DFT results

| Compound | Space group | Case | Method | Remark | Result |
|---|---|---|---|---|---|
| O vacancy with one H inside, in amorphous InHfO (cation ratio In:Hf = 5:1) | - | site average, E_F at the conduction-band edge, referenced to ½O₂ and ½H₂ | DD-PBE0 | a learned potential made the glass; not checked against measurements; some of its traps are shallow in r2SCAN, and may ionise in a larger cell | formation energy (charge -1) 4.13 eV |
| the reaction Al(Me-amd)(C2H5)2* → Al(Me-amd)(C2H5)* + C2H5* on Al-terminated RuAl(100) | - | Me-amd: N,N'-dimethylacetamidinate | harmonic transition-state theory on rev-vdW-DF2 | this method missed its lab check on barriers | log10 of the reaction probability per collision from the gas (300 °C) 0.0 |
| cubic boron monoarsenide | F4̄3m | point defect Na_B, defect charge -2, off-center Na resembling an interstitial next to a vacancy, scattering by free carriers excluded, 1e20 defects per cm³ | r2SCAN + T-matrix and Boltzmann transport | this method missed its lab check on dopants that give free carriers | lattice thermal conductivity at 300 K (free paths limited by boundaries to 20 nm) 15.0 W/(m K); lattice thermal conductivity at 300 K (free paths limited by boundaries to 100 nm) 30.3 W/(m K); lattice thermal conductivity at 300 K (free paths limited by boundaries to 1000 nm) 47.3 W/(m K) |
| amorphous InGaZnO₄ with 6.9 OH/nm² | - | band of the bend of OH bonded to two Zn (the lower in wavenumber of 2 such; one mode per cell) at the reacting site before the step O-H* + O-SiH2(NHtBu)* → (O)2SiH2* + tBuNH2 (earlier: SiH2(NHtBu)2 binds at O-H and loses NHtBu as tBuNH2), 1.2 nm² supercell | rev-vdW-DF2 | not checked against measurements; one small patch, and a learned potential made the glass; less sure, as it couples to atoms that were held | infrared intensity (per cell, field normal to the surface) 1.8 km/mol |